Computed values

compound & case & method & remark & result \\
\hline
gaseous MoCl2(NCMe)2 & name: bis(acetonitrile)dichloromolybdenum & ωB97M-V//ωB97X-D3(BJ) & - & Mo 4d share of the extra electron's orbital in the rearranged anion 70 %; Cl 3p share of the extra electron's orbital in the rearranged anion 19 %; N 2p share of the extra electron's orbital in the rearranged anion 8 %; root-mean-square radius of the extra electron's orbital in the rearranged anion 1.6 Å \\
second TS in the aqueous Sc-O bond-breaking reaction between H3PO4 and the ScCl2(H2O)-OSc(OH)2(H2O) cluster model of Sc2O3 & 3 further explicit waters, etchant at 1 mol/L, a path on which the metal first binds the new group; at this point: H transfer & B3LYP-D4/C-PCM & - & Sc-O distance (bond to the leaving group) 2.310 Å; magnitude of the imaginary frequency 356 cm-1 \\
a 6-atom Bi cluster on hydroxylated α-Al2O3(0001), with 15.3 bridging OH per nm² & lowest form found, unreacted with the surface & rev-vdW-DF2 & the same calculation in r2SCAN+rVV10 missed its lab check & binding energy per atom against isolated adatoms (positive if bound) 1.84 eV; energy to detach one atom as an isolated adatom 2.34 eV; binding energy per atom against free atoms (positive if bound) 2.36 eV; energy to split into adsorbed clusters of 4 and 2 atoms 0.99 eV; energy to split into adsorbed clusters of 3 and 3 atoms 1.95 eV \\
a-GaZnO (Ga:Zn = 2:1) & O atom (of a hydroxyl; neighbours Ga at 1.84 Å (which has 4 O), Zn at 2.00 Å (4 O); H at 0.973 Å; 0.97 Å from the defect) at interstitial H (charge +1; as a hydroxyl; nearest metals Ga at 2.5 Å, Zn at 2.6 Å, Ga at 3.2 Å, Zn at 3.3 Å and Ga at 3.3 Å), 1 eV broadening, energies calibrated against the measured ZnO peak & r²SCAN with half a core hole & not checked against measurements; a learned potential made the glass; includes a lasting rearrangement of the glass & peak cross-section of the O K-edge absorption (the only peak) 1.60 Mb \\